Computed values

tetragonal Zr3Sb4 [#139], Si dopant on a Sb site (next to 4 Sb and 6 Zr), 25% Si by vdW-DF2 => D(E) averaged from about 0.4 eV below to about 0.4 eV above E_F 0.687 states/eV per atom
La8AsP2NS3 [C2/m] by GAM => D(E) averaged from about 0.4 eV below to about 0.4 eV above E_F 1.115 states/eV per atom, ΔE_mix vs. R-3m La8P3NS3 and R-3m La8As3NS3 2.891 meV per atom
tetragonal In9Sn2Bi [#123], neutral In interstitial, 24-atom cell by MVS => D(E) averaged from about 0.4 eV below to about 0.4 eV above E_F 0.451 states/eV per atom
orthorhombic Nb4Co3Rh [#42] by r2SCAN+rVV10 => D(E) averaged from about 0.4 eV below to about 0.4 eV above E_F 0.989 states/eV per atom
monoclinic InAu5Sb2 [#11], Pb dopant on an In site, 1 in 4 by PBEsol => D(E) averaged from about 0.4 eV below to about 0.4 eV above E_F 0.362 states/eV per atom
L21 MnCu2Al, Si dopant on an Al site, 25% Si by BEEF-vdW (remark: doubtful: the k-mesh, or the interpolation on it, may be too coarse) => D(E) averaged from about 0.4 eV below to about 0.4 eV above E_F 0.357 states/eV per atom, DOS spin polarization near E_F -17.82 %
orthorhombic TaNbNi [#69], Mn dopant on a Ni site, 1 in 12 by BEEF-vdW => D(E) averaged from about 0.4 eV below to about 0.4 eV above E_F 1.038 states/eV per atom
Heusler TaCo2Al, Au dopant on a Co site, 1 in 16 by LDA => D(E) averaged from about 0.4 eV below to about 0.4 eV above E_F 0.807 states/eV per atom, DOS spin polarization near E_F -11.84 %, net spin magnetic moment per cell 11.08 μB, highest spin moment of any atom 0.791 μB
orthorhombic Ti11NbNi12Ag6 [#38] by HSE06 => D(E) averaged from about 0.4 eV below to about 0.4 eV above E_F 0.562 states/eV per atom
C15 ScIr2 [Fd-3m], neutral Ir-on-Sc antisite, 24-atom cell by LDA => D(E) averaged from about 0.4 eV below to about 0.4 eV above E_F 0.920 states/eV per atom
tetragonal Sc2Rh5GaB2 [#127], Al dopant on a B site, 1 in 8 by PBEsol => D(E) averaged from about 0.4 eV below to about 0.4 eV above E_F 0.313 states/eV per atom
Fe3AlSi2 [P6/mmm] by LDA => D(E) averaged from about 0.4 eV below to about 0.4 eV above E_F 0.711 states/eV per atom, DOS spin polarization near E_F -48.47 %, highest spin moment of any atom 1.305 μB, magnetocrystalline anisotropy energy (positive for an easy axis) 0.119 meV per atom, MAE per unit volume (positive for easy-axis anisotropy) 1.501 MJ/m³, M_orb for the most magnetic atomic species 0.052 μB
tetragonal Ca2Cu3AlGe4 [#115] by AM05 => D(E) averaged from about 0.4 eV below to about 0.4 eV above E_F 0.272 states/eV per atom
NbW2S3Te2Se [Cm] by r2SCAN+D3(BJ)-ATM => D(E) averaged from about 0.4 eV below to about 0.4 eV above E_F 0.328 states/eV per atom
monoclinic Zr6Ru5Pd [#12], Hf dopant on a Zr site (14-fold site), 1 in 12 by BLYP => D(E) averaged from about 0.4 eV below to about 0.4 eV above E_F 0.591 states/eV per atom
tetragonal ZrAuGe2 [#123], Li dopant on an Au site, 1 in 8 by HSE12s => D(E) averaged from about 0.4 eV below to about 0.4 eV above E_F 0.341 states/eV per atom
tetragonal Ca2Ir2GeSi [#99], neutral Ir vacancy, 24-atom cell by HSE06 => D(E) averaged from about 0.4 eV below to about 0.4 eV above E_F 0.398 states/eV per atom
tetragonal MnFeSi2 [#123], neutral Mn antisite on the Si site, 32-atom cell by r2SCAN+rVV10 (remark: doubtful: the cells may be in different spin or electronic states, so their differences needn't come from the stated change) => D(E) averaged from about 0.4 eV below to about 0.4 eV above E_F 0.434 states/eV per atom
BaIrAl2In2 [Pmc21] by r2SCAN => D(E) averaged from about 0.4 eV below to about 0.4 eV above E_F 0.281 states/eV per atom, ΔE_mix vs. Pmma BaIrIn4 and Pmma BaIrAl4 74.70 meV per atom
rhombohedral SnGe [#160], neutral Sn vacancy (site 5 of 7), 42-atom cell by HISS => D(E) averaged from about 0.4 eV below to about 0.4 eV above E_F 0.155 states/eV per atom
trigonal PdAu3Ag5Sn3 [#156], neutral Ag vacancy (site 3 of 5), 48-atom cell by r2SCAN+SOC => D(E) averaged from about 0.4 eV below to about 0.4 eV above E_F 0.335 states/eV per atom
tetragonal RuPt12Pd3 [#123], Ni dopant on a Pt site (site 4 of 5), 1 in 24 by r2SCAN (remark: doubtful) => D(E) averaged from about 0.4 eV below to about 0.4 eV above E_F 1.376 states/eV per atom, net spin magnetic moment per cell 5.308 μB, highest spin moment of any atom 1.062 μB
trigonal Ti5Co7 [#164] by PBEsol => D(E) averaged from about 0.4 eV below to about 0.4 eV above E_F 1.312 states/eV per atom, DOS spin polarization near E_F -6.87 %, Voigt–Reuss–Hill shear modulus 83.52 GPa, E_VRH 220.6 GPa, second-order elastic constant C11 345.7 GPa, second-order elastic constant C12 115.6 GPa
trigonal Ru5Co3 [#156], Mo dopant on a Ru site (site 4 of 5), 20% Mo by PBEsol => D(E) averaged from about 0.4 eV below to about 0.4 eV above E_F 1.054 states/eV per atom, DOS spin polarization near E_F -7.22 %, net spin magnetic moment per cell 2.342 μB, highest spin moment of any atom 1.435 μB
Hf3Ta4C7 [C2/m], neutral C vacancy (site 1 of 4), 42-atom cell by HSE06 => D(E) averaged from about 0.4 eV below to about 0.4 eV above E_F 0.186 states/eV per atom
tetragonal CoMg3In [#123] by PBEsol => D(E) averaged from about 0.4 eV below to about 0.4 eV above E_F 0.533 states/eV per atom, highest Γ-point phonon frequency of the simulation cell 396.8 cm-1
Ti6VSb2 [P-62m], neutral N interstitial, 27-atom cell by HSE06 => D(E) averaged from about 0.4 eV below to about 0.4 eV above E_F 0.611 states/eV per atom
cubic TiCu2Al [#225] by optB86b-vdW => D(E) averaged from about 0.4 eV below to about 0.4 eV above E_F 0.463 states/eV per atom
Ta2Pt9Ni [P4/mmm] by BEEF-vdW => D(E) averaged from about 0.4 eV below to about 0.4 eV above E_F 0.718 states/eV per atom, DOS spin polarization near E_F -26.64 %, highest spin moment of any atom 0.638 μB
AlB2-type TiB2 [P6/mmm], Ir substituting for Ti, 1 in 8 by HSE06 => D(E) averaged from about 0.4 eV below to about 0.4 eV above E_F 0.185 states/eV per atom
Ca3Mg8La [R3m], neutral Ca interstitial, 48-atom cell by optB88-vdW => D(E) averaged from about 0.4 eV below to about 0.4 eV above E_F 0.696 states/eV per atom
Sr2ScIr4Ge3 [P-4m2], neutral Sc-on-Ir antisite (site 1 of 3), 30-atom cell by rMS-RPBEl => D(E) averaged from about 0.4 eV below to about 0.4 eV above E_F 0.486 states/eV per atom